Simulation summary

Within TM, NbCo3Al2 in P4/mmm is found to have a density of states within about 0.4 eV of the Fermi level of 0.553 states/eV per atom.